{"formula": "uncovered (110) face of tungsten", "case": "Ru atom (bonded to 6 C, and to 4 W of the surface) of intact adsorbed RuCp2, adsorbed at an areal density of 0.88/nm²", "xc": "r2SCAN ΔSCF on r2SCAN+rVV10 geometries", "remark": "its lab check passed, but had no case like this; partly dissociated, with a bond stretched by over 18%; its calibration, in a metal, may not carry over; less sure for a transition metal in a compound", "Ru 3d5/2 binding energy (referenced to the Fermi level, calibrated to one measured line) [eV]": 279.81}
{"formula": "gaseous SiF2BrI", "case": "name: bromodifluoroiodosilane", "xc": "G0W0@ωB97X-D3(BJ)//ωB97X-D3(BJ)", "binding energy of occupied level 7, counted from the highest, with levels of like energy grouped [eV]": 16.4, "binding energy of occupied level 8, counted from the highest, with levels of like energy grouped [eV]": 17.3, "binding energy of occupied level 9, counted from the highest, with levels of like energy grouped [eV]": 18.2, "binding energy of occupied level 10, counted from the highest, with levels of like energy grouped [eV]": 19.8}
{"formula": "non-crystalline LaAlO3", "case": "one H2 molecule, at one cell's bottleneck, in a ring of 2 Al, 4 La and 6 O atoms, centred 1.61 Å from the nearest atom of the undisturbed glass, closest contact H to O 1.61 Å", "xc": "r2SCAN+rVV10", "remark": "not checked against measurements; a learned potential made the glass; bonds of the glass change; for the intact gas, which may also react with the glass", "permeation activation energy E_P (maximum along the most favorable pathway through the glass, measured from the free gas) [eV]": 1.45, "migration barrier from the lowest-energy site to the highest saddle point on the most favorable path through the glass [eV]": 1.46, "zero-point energy (ZPE) correction to the energy barrier for permeation [eV]": 0.19}
{"formula": "Cd-doped AlAs (F-43m, 6.25% of Al sites substituted, 1.4×10²¹ cm⁻³)", "case": "periodic dopants in charge state q = 0, undoped lattice parameters from r2SCAN, w/o SOC", "xc": "LAK on r2SCAN geometries", "remark": "not checked against measurements", "VBM position above E_F [eV]": 0.179, "CBM position above E_F [eV]": 2.217}
{"formula": "α-quartz silicon dioxide", "case": "pair made of a Hf substitutional on Si and a S substitutional on O, charge +1, spin 1/2, about C1 symmetry, nucleus: Hf with 5 O at 1.89 to 2.54 Å and 1 S at 2.74 Å, part of the defect, 2.74 Å from the atom with the most spin", "xc": "PBEsol on HSE06 geometries", "N↑ − N↓ in the atom's Voronoi cell [electrons]": -0.009}
{"formula": "step N2H4* → NH2NH* + H* on hfac-precovered Ir(111) (1.9 hfac/nm²)", "case": "1.61 nm² cell, hfac: hexafluoroacetylacetonate", "xc": "rev-vdW-DF2", "remark": "this method missed its lab check on clean surfaces' barriers; the barrier may be too high, as the path starts above the reactants' lowest state; any barrier to entering the layer is left out", "TS energy vs. gas-phase reactant [eV]": -1.20}
{"formula": "aminated (001) surface of monoclinic HfO2 with 3.8 bridging NH2 and 3.8 bridging OH groups per nm²", "case": "Co atom (in C7H5CoO2; bonded to 7 C) of reacted CoCp(CO)2 (turned into C7H7CoNO2 (with NH2 from the slab, on Hf)), adsorbed at an areal density of 0.95/nm²", "xc": "r2SCAN on r2SCAN+rVV10 geometries", "remark": "the surface is metastable, as it has a lower form; other products may be lower", "ground-state Bader charge of Co [e]": 0.56, "Bader charge of Co with the core hole (hole charge included) [e]": 0.47, "extra electrons in the adsorbate's Bader volumes with the core hole relative to the ground state (overestimate of charge transfer)": 0.22}
{"formula": "I-precovered Mo(110) (5.3 I per nm²) with adsorbed CH3OH", "case": "supercell area of 1.12 nm²", "xc": "optB88-vdW//rev-vdW-DF2", "remark": "the same calculation in rev-vdW-DF2 missed its lab check on clean surfaces; the layer rearranges into a higher form than its reference, and a lower one may exist", "E_ad (negative = bound) [eV]": -0.73, "shift in adsorption energy vs. the clean surface (positive if weaker) [eV]": 0.14}
{"formula": "galena (lead sulphide)", "sg": "#225", "case": "Ge substitutional on Pb, chemical potentials referenced to the elemental phases", "xc": "r2SCAN+rVV10 with HSE06 band edges", "remark": "not checked against measurements", "defect formation enthalpy with the Fermi energy at midgap [eV]": 1.16, "energetically most favorable charge state, Fermi level halfway between VBM and CBM [e]": 0.00}
{"formula": "4H-SiC", "sg": "P63mc", "case": "interstitial H, 4H polytype, charge -1", "xc": "HSE06 (partly with r2SCAN force constants) + T-matrix", "remark": "not checked against measurements; the defect's scattering is probably a little low; a charged defect's resonance can depend on the cell's size", "lowest resonant phonon-scattering frequency, sharp or broad, from the scattering phase shifts [THz]": 7.3}
{"formula": "non-crystalline Nb2O5", "case": "reaction Nb-O + CH3OH → Nb-OCH3 + H-O of one molecule with one Nb-O bond, after reaction at a single typical 2.15 Å bond, target Nb originally 6-fold coordinated by O, leaving O 3-fold by Nb at 118° and 131° to the bond", "xc": "r2SCAN+rVV10", "remark": "a learned potential made the glass; other bonds change too; the attacked bond doesn't fully break", "r(Nb_attacked–O_leaving) [Å]": 2.36, "Nb···O separation of the attacked centre and the guest molecule's O [Å]": 2.12, "O(molecule)–H(transferred) distance [Å]": 2.32, "distance between the leaving O and the transferred H [Å]": 0.98}
{"formula": "uncovered (111) face of CoSi2 with a terminal silicon–cobalt–silicon trilayer", "case": "O atom (bonded to C, and to Si of the surface) of intact adsorbed Co2(CO)8, adsorbed at an areal density of 0.91/nm²", "xc": "RPBE ΔSCF on r2SCAN+rVV10 geometries", "remark": "not checked against measurements; at best metastable, as a reacted form is lower", "ΔE_B(O 1s) + Φ(adsorbate-free surface), relative to the average over 6 O bonded to C in gaseous Co2(CO)8 [eV]": -3.11}
{"formula": "monoclinic gallia", "case": "Te substitutional on O, charge +1, spin 1/2, on the O site with 3 Ga at a mean 1.91 Å, about Cs symmetry, nucleus: O with 3 Ga at 1.87 to 1.97 Å, 2.74 Å from the atom with the most spin, mean of 2 alike", "xc": "DFT-HSE06", "remark": "this charge is never the stable one", "¹⁷O A-tensor eigenvalue of smallest magnitude [MHz]": -35.9, "principal component of A(¹⁷O) with the second-largest magnitude [MHz]": -36.6, "largest-magnitude principal value of the ¹⁷O hyperfine tensor [MHz]": -83.0, "core contribution to the ¹⁷O Fermi contact term [MHz]": 12.5}
{"formula": "non-crystalline GeSe", "case": "one He atom", "xc": "rev-vdW-DF2 on r2SCAN+rVV10 geometries", "remark": "not checked against measurements; a learned potential made the glass", "solution energy E_sol at the lowest-energy site (gas-phase reference, negative = bound, median over 5 simulation cells) [eV]": 0.07}
{"formula": "amorphous In-Zn oxide (In:Zn = 2:1)", "case": "O atom (bonded to 4 In; 3.44 Å from the defect) at an O vacancy holding one H (charge -1; as H on metal; the missing O was bonded to 4 In; nearest metals In at 1.7 Å, In at 2.4 Å, In at 2.5 Å, In at 2.5 Å and Zn at 2.8 Å)", "xc": "HSE06 on r2SCAN geometries", "remark": "such values missed their lab check; a learned potential made the glass; it may ionize in a larger cell; metals trap two of the electrons, and in HSE06 such forms are almost never as stable as charge +1; includes a lasting rearrangement of the glass", "¹⁷O C_Q [MHz]": -2.50}
{"formula": "amorphous In-Zn oxide (In:Zn = 1:3)", "case": "O atom (bonded to 1 In and 3 Zn; 3.58 Å from the defect) at an O vacancy with one H 3.4 Å away (charge -1; as H on metal; the missing O was bonded to 3 In and 1 Zn; the metals nearest to the vacant site are In at 1.7 Å, Zn at 2.0 Å, Zn at 2.2 Å, Zn at 2.7 Å and Zn at 3.0 Å)", "xc": "LAK on r2SCAN geometries", "remark": "such values missed their lab check; a learned potential made the glass; it may ionize in a larger cell; metals trap two of the electrons, and in HSE06 such forms are almost never as stable as charge +1; the sign means little, as η is near 1", "¹⁷O C_Q [MHz]": -3.89}
{"formula": "the gas-phase abstraction MoI4 + CH3 → MoI3 + CH3I", "xc": "ωB97M-V//ωB97X-D3(BJ)", "remark": "this method missed its lab check on transition metals' reaction enthalpies", "enthalpy of reaction at 298 K [kJ mol⁻¹]": -37.9, "reaction Gibbs energy Δ_rG at 100 °C and 1 bar [kJ mol⁻¹]": -47.1, "reaction Gibbs energy Δ_rG at 200 °C and 1 bar [kJ mol⁻¹]": -49.9, "reaction Gibbs energy Δ_rG at 300 °C and 1 bar [kJ mol⁻¹]": -52.5, "reaction Gibbs energy Δ_rG at 400 °C and 1 bar [kJ mol⁻¹]": -55.0}
{"formula": "Cl on O's site in amorphous In-Ga-Zn oxide (In:Ga:Zn = 10:1:1)", "xc": "DFT-HSE06", "remark": "a learned potential made the glass; not checked against measurements; the sites that gave a value needn't be typical", "standard deviation σ of the site-resolved reaction energies for filling oxygen vacancies of charge 0 from ½Cl2 to give defects of charge +1 with the Fermi level at the bottom of the conduction band [eV]": 0.94, "standard deviation σ of the site-resolved reaction energies for filling oxygen vacancies of charge +2 from ½Cl2 to give defects of charge +1 with the Fermi level at the bottom of the conduction band [eV]": 0.28}
{"formula": "interstitial H in amorphous In-Ge-O with an In/Ge atomic ratio of 5/1", "case": "number of atoms: 155, sample index: 5, Fermi level: CBM, reference: ½H2", "xc": "DFT-r2SCAN", "remark": "a learned potential made the glass; not checked against measurements; the trap may ionise in a larger cell; includes a lasting rearrangement of the glass", "defect formation energy at the lowest-energy site (q = -1, OH beside two trapped electrons) [eV]": 0.09}
{"formula": "In2O3 (Ia-3) doped with selenium to 9.5×10²⁰ cm⁻³ (3.12% of the indium sites)", "case": "periodically repeated neutral dopants, site with 6 O neighbors and point symmetry 1, r2SCAN lattice constants of the pristine host, no SOC", "xc": "LAK on r2SCAN geometries", "remark": "not checked against measurements; another form is close in energy, and other methods may prefer it; one dopant per cell can't show mixed charge states", "number of free electrons per dopant atom": 1}
{"formula": "single quintuple layer of In2S2Se in the α-In2Se3 type with S-In-S-In-Se atomic sheets from the bottom", "case": "polar form: fourfold metal down, structure: reversed, fourfold metal up, lattice of the polar form", "xc": "DFT-r2SCAN", "remark": "not checked against measurements", "VBM relative to the vacuum level above [eV]": -5.743, "conduction band minimum relative to the top vacuum level [eV]": -3.861}
{"formula": "B1 magnesia", "case": "pair made of a Ga substitutional on Mg and a Ga substitutional on Mg, charge -1, spin 1/2, about C2h symmetry, nucleus: O with 4 Mg at 1.90 to 2.12 Å and 1 Ga at 2.13 Å, 2.13 Å from the atom with the most spin, mean of 2 alike", "xc": "DFT-HSE06", "remark": "this charge is never the stable one", "Fermi contact hyperfine coupling a_iso of ¹⁷O [MHz]": 11.5, "anisotropic part b of the ¹⁷O hyperfine interaction (A∥ = a_iso + 2b) [MHz]": -9.67, "¹⁷O quadrupolar coupling constant C_Q [MHz]": 2.88, "EFG asymmetry parameter η": 0.11, "N↑ − N↓ in the atom's Voronoi cell [electrons]": 0.039, "s contribution to the site's PAW-sphere spin magnetisation [electrons]": -0.001}
{"formula": "the reaction Ti(CH3CH(CH3)O)4* → Ti(CH3CH(CH3)O)3* + CH3CH(CH3)O* on Si/Ti-terminated C54-TiSi2(131) (axes a < b < c)", "xc": "rev-vdW-DF2", "remark": "the barrier may be too low, as DFT didn't follow the whole path", "r(Ti···O) of the scissile bond in the transition structure [Å]": 2.78, "magnitude of the imaginary frequency at the transition state in the rigid-slab approximation [1/cm]": 24, "net Bader charge on the adsorbate in the activated complex [e]": -0.39, "ZPVE correction to the forward barrier height [eV]": -0.01}
{"formula": "surface-bound Al(N(CH3)2)F2 on RuAl (110), Al/Ru-terminated", "xc": "rev-vdW-DF2", "r_max(Al–F), adsorbate-internal bonds [Å]": 1.81}
{"formula": "wurtzite aluminium nitride", "case": "Pt substitutional on Al, net magnetization 2 μB (q = -1), 1 μB (q = -2)", "xc": "DFT-r2SCAN", "remark": "such energies were too low in their lab check", "vertical emission energy for radiative electron capture at charge state -1 [eV]": 1.06, "vertical electron photoionization energy of the defect in charge state -2 [eV]": 2.69, "E_em^vert (h⁺ capture, initial q = -2) [eV]": 2.21, "E_opt (vertical), hole photoionization to the valence band from charge -1 [eV]": 3.84}
{"formula": "β-Si3N4(0001) with 6.0 NH2 and 6.0 NH per nm²", "case": "etch step (*N)SiF3 + COF2(g) → *N(COF) + SiF4(g) (COF2 breaking the last Si-N back bond; once the site has reacted with 2 HF; the site also has a dative bond), 1.50 nm² cell", "xc": "r2SCAN+rVV10", "remark": "other bonds change too; the reference surface relaxed to a lower form", "ZPE(separated products) − ZPE(separated reactants) [eV]": 0.01}
{"formula": "elementary step RhO(acac)* → RhO* + acac* over the Rh(100) slab", "case": "acac: acetylacetonate", "xc": "harmonic transition-state theory on optB88-vdW//rev-vdW-DF2", "remark": "the same calculation in rev-vdW-DF2 missed its lab check on barriers", "log10 k_f(200 °C) in s⁻¹": 5.0, "log10 k_f(300 °C) in s⁻¹": 6.4, "log10 k_f(400 °C) in s⁻¹": 7.3, "log10 k_b (s⁻¹ per site, unit coverages) at 300 °C": 9.0}
{"formula": "PH3 adsorbed on the clean ZrN(100) surface", "case": "0.73 intact molecules per nm²", "xc": "r2SCAN+rVV10", "remark": "the program warned about an electronic state", "net atoms-in-molecules (Bader) charge on the adsorbate [e]": -0.08, "Δφ upon adsorption [eV]": -0.15}
{"formula": "gaseous Rh(acac)(C4H6)", "case": "name: (acetylacetonato)(butadiene)rhodium", "xc": "G0W0@ωB97X-D3(BJ)//ωB97X-D3(BJ)", "remark": "not checked against measurements", "binding energy of occupied level 1, counted from the highest, with levels of like energy grouped [eV]": 7.6, "binding energy of occupied level 2, counted from the highest, with levels of like energy grouped [eV]": 8.1, "binding energy of occupied level 3, counted from the highest, with levels of like energy grouped [eV]": 8.2, "binding energy of occupied level 4, counted from the highest, with levels of like energy grouped [eV]": 9.1, "binding energy of occupied level 5, counted from the highest, with levels of like energy grouped [eV]": 9.2, "binding energy of occupied level 6, counted from the highest, with levels of like energy grouped [eV]": 10.8}
{"formula": "the gas-phase protolysis InCp + HCl → InCl + CpH", "xc": "ωB97M-V//ωB97X-D3(BJ)", "enthalpy of reaction at 298 K [kJ mol⁻¹]": -29.0, "reaction Gibbs energy Δ_rG at 100 °C and 1 bar [kJ mol⁻¹]": -37.7, "reaction Gibbs energy Δ_rG at 200 °C and 1 bar [kJ mol⁻¹]": -39.7, "reaction Gibbs energy Δ_rG at 300 °C and 1 bar [kJ mol⁻¹]": -41.6, "reaction Gibbs energy Δ_rG at 400 °C and 1 bar [kJ mol⁻¹]": -43.4}
{"formula": "theta-aluminium oxide", "case": "pair made of a Hf substitutional on Al and a N substitutional on O, charge -1, spin 1/2, on the Al site with 6 O at a mean 1.93 Å and the O site with 4 Al at a mean 1.93 Å, about Cs symmetry, nucleus: O with 3 Al at 1.78 to 1.83 Å, 3.2 Å from the atom with the most spin", "xc": "PBEsol on HSE06 geometries", "Fermi contact hyperfine coupling a_iso of ¹⁷O [MHz]": -109, "anisotropic part b of the ¹⁷O hyperfine interaction (A∥ = a_iso + 2b) [MHz]": -8.78, "¹⁷O quadrupolar coupling constant C_Q [MHz]": 3.13, "N↑ − N↓ in the atom's Voronoi cell [electrons]": 0.077}
{"formula": "hydroxylated (-111) surface of monoclinic ZrO2 with 4.5 bridging OH groups per nm²", "case": "C atom (in C6H17HfN2O; bonded to 2 H, N and C; one of 2 alike) of the adsorbed product of the step O-Hf(NEtMe)3* + H2O → O-Hf(NEtMe)2(OH)* + HNEtMe (earlier: Hf(NEtMe)4 binds at O-H and loses NEtMe as HNEtMe), adsorbed at an areal density of 0.75/nm²", "xc": "r2SCAN ΔSCF on r2SCAN+rVV10 geometries", "remark": "its lab check passed, but had no case like this; the product may have lower forms", "C 1s BE (vs. E_vac of the adsorbate-free surface, one-point calibration to experiment) [eV]": 290.32}